DFT results

r²SCAN+rVV10 predicts that a free-standing (011) film of 8 cation layers cut from antipolar orthorhombic (Pbca) Hf0.5Zr0.5O2 (indexed on a 10.0 × 5.2 × 5.1 Å cell, Hf and Zr in alternate planes, with 3 H2O taken up on each face per 73 Å² cell) (remark: not checked against measurements; sensitive to the arrangement of H) has a deviation of the cation interplanar spacing d_7,8 from its bulk value (planes indexed from the higher-vacuum-level surface) of -4.2 %.